{"compound": "Cu2TlGaS4", "space_group": "I-4", "method": "DFT (PBEsol)", "E_form [eV/atom]": -0.43}
{"compound": "LiAgCdSiSe3Te", "space_group": "P1", "method": "r2SCAN meta-GGA", "lowest q = 0 optical phonon frequency ν_opt (minus sign if imaginary) [cm⁻¹]": 35.86}
{"compound": "NaRbZnS2", "space_group": "P3m1", "method": "DFT (PBEsol)", "cell volume per atom [Å3/atom]": 25.6}
{"compound": "Sn7S2Se2Te3", "space_group": "C2/m", "method": "r2SCAN meta-GGA", "cell volume per atom [Å3/atom]": 28.7}
{"compound": "CaCu2Sn2", "space_group": "C2/m", "method": "AM05", "DOS near E_F (about ±0.2 eV) [states/eV per atom]": 0.358}
{"compound": "Sc3InYN5", "space_group": "Imm2", "method": "PET-OMAD-S (machine-learned potential)", "lowest q = 0 optical phonon frequency ν_opt (minus sign if imaginary) [cm⁻¹]": 103.7}
{"compound": "beta-gallium(II) selenide", "space_group": "P63/mmc", "method": "r2SCAN+D3(BJ)", "remark": "doubtful: the differences between the cells may be largely numerical noise or rounding", "lowest q = 0 optical phonon frequency ν_opt (minus sign if imaginary) [cm⁻¹]": 28.22}
{"compound": "NbFeCoSi", "space_group": "F-43m", "method": "MACE-MPA-0 (machine-learned potential)", "E_form [eV/atom]": -0.37}